DFT results

At the DFT-HSE06 level, a tantalum substitutional on scandium (TaSc) in AlGaSc (P-6m2) (1-in-12 replacement) (remark: doubtful) shows a substitution energy E_sub of 1.73 eV.
According to r²SCAN+D3(BJ), Ir substituting for Sn in Sn2TiO4 (P42/mbc) (1 in 8) has a total spin moment ms of the cell of 1 μ_B and a largest single-site spin moment (m_max) of 0.544 μ_B.
According to DFT-r2SCAN, a vanadium substitutional on hafnium in CuZr₂Hf (P4/mmm) (1-in-8 replacement) has a substitution energy E_sub of 0.91 eV.
According to DFT-HSE06, the Pd₈Fe₂Cr (100) surface (C2/m) (13.2 Å thick film) (remark: not the ground state) has a work function φ of 4.32 eV.
According to DFT-HSE06, the (11-20) surface of NaLi4NBr2 (R-3m) (9.5 Å film) has a γ_surf of 0.29 J/m2.
At the DFT-PBEsol level, Au₂RhSc (I-4m2) shows a V/N of 16.3 Å³ per atom.
At the r²SCAN+SOC level, the Ga₂HfY₂ (100) surface (P4/mbm) (10.9 Å thick film) (remark: doubtful: it includes the strain energy of another functional's geometry) shows a γ_surf of 1.72 J/m2.
At the DFT (LDA) level, Li2SrCaMg2Si2N6 (C2) (remark: doubtful: it includes the strain energy of another functional's geometry) shows an excess enthalpy over a mechanical mixture of C2/m LiCaMgSiN₃ and C2/m LiSrMgSiN₃ of 2.261 meV/atom.
According to SCAN+rVV10, a sheet of InGa3TeSe3 (Cm) (2 layers) (remark: doubtful) has an electron affinity (EA) of 4.36 eV.
At the DFT-HSE06 level, a cadmium substitutional on molybdenum (CdMo) (site 1 of 2) in β-magnesium molybdate (1-in-4 replacement) (remark: doubtful: it includes the strain energy of another functional's geometry) shows a substitution energy E_sub of 11.38 eV.
According to vdW-DF-C09, Ag₆PdMg (Fmmm) has a density of states within about 0.4 eV of the Fermi energy of 0.316 states/eV per atom.
At the DFT-HSE06 level, the (101) surface of CuSO4 (P-42c) (3.9 Å film) shows a largest single-site spin moment (m_max) of 0.734 μ_B.
According to DFT-PBEsol, neutral interstitial hydrogen (Hᵢ) in Al₅Pd₂Ba (Immm) (32-site supercell, all Δμ = 0 relative to the elemental phases) has an energy of formation of -0.32 eV.
At the TASK level, the (110) surface of Zr2Ta3C5 (I4/mmm) (9.1 Å film) shows a theoretical band-gap energy of 0.00 eV.
According to DFT-r2SCAN, Sb2WO6 (C2/m) has a directionally averaged hole effective mass (harmonic mean) of 2.549 m0.
According to DFT-HSE06, a neutral Cl vacancy (2-fold site) in Cd3AsCl2Br (Pm) (28-atom cell, from the pure elements) (remark: doubtful: it includes the strain energy of another functional's geometry) has an energy of formation of 2.99 eV.
According to DFT-r2SCAN, VPt6Pd (P4/mmm) has a density of states within about 0.4 eV of the Fermi energy of 0.994 states/eV per atom.
At the r²SCAN+D4 level, a neutral native phosphorus interstitial (Pᵢ) in Al₇P₂As₅ (I-4m2) (70 atoms/cell) shows a total spin moment ms of the cell of 1 μ_B and a largest single-site spin moment (m_max) of 0.282 μ_B.
At the DFT-r2SCAN level, a copper substitutional on silicon (CuSi) in B20 cobalt monosilicide (P2₁3) (1-in-16 replacement) shows an a-axis length of 4.397 angstrom, a mean distance between the dopant and its 13 nearest neighbours of 2.544 angstrom and a relative change in volume per atom of 0.994 %.
According to DFT-HSE06, Sn₂SrCs₂S₄ (C2/m) has a theoretical band-gap energy of 1.42 eV.
At the DFT-r2SCAN level, Ga₂Ti₅N₃ (R-3m) shows a ΔEf of -1.45 eV atom⁻¹.
According to TM, Hf substituting for Ti in Ti6Al2N (Fm-3m) (1 in 24) has a substitution energy E_sub of 0.22 eV.
According to MVS, the SnWS₃Te (010) surface (Imm2) (8.7 Å thick film) has an electron affinity (EA) of 4.61 eV.
According to DFT-r2SCAN, Ru₂Ni₂W (C2/m) has a ΔEf of 0.04 eV atom⁻¹.